We ran DFT-PBE on the (11-20) surface of Al5P2As3 [R3m] (8.0 Å film) and found that its theoretical VBM–CBM gap is 1.24 eV.